First-principles data

[rMS-RPBEl] Ta2WAl3 (R-3m, rhombohedral): density of states within about 0.2 eV of the Fermi level = 0.620 states/eV per atom
[r2SCAN+D3(BJ)] W2VC2Si (Cm): density of states within about 0.2 eV of the Fermi level = 0.499 states/eV per atom
[WC] MnRhPtZn (F-43m): density of states within about 0.2 eV of the Fermi level = 0.558 states/eV per atom, mean Fermi velocity = 2.610 10⁵ m/s, spin polarisation near the Fermi level = 64.43 %, largest spin moment on one atom = 3.532 μB
[MS-PBEl] BaPdAgSnGe (Imm2, orthorhombic): density of states within about 0.2 eV of the Fermi level = 0.533 states/eV per atom
[HSE06] ScZnGa5 (P4/mmm, tetragonal): density of states within about 0.2 eV of the Fermi level = 0.286 states/eV per atom
[LDA] Co2FeZn (P4/mmm, tetragonal): density of states within about 0.2 eV of the Fermi level = 0.953 states/eV per atom, mean Fermi velocity = 2.139 10⁵ m/s, spin polarisation near the Fermi level = -53.34 %, largest spin moment on one atom = 2.615 μB
[AM05] Ni2CuZn4 (I4/mmm): density of states within about 0.2 eV of the Fermi level = 0.315 states/eV per atom
[vdW-DF3-opt1] HfZrRu2Sb2 (P-4m2, tetragonal), +2.4% strain along the [110] axis, no transverse cell relaxation: density of states within about 0.2 eV of the Fermi level = 1.336 states/eV per atom, energy relative to the unstrained cell = 7.437 meV/atom, uniaxial stress, positive in tension = 4.992 GPa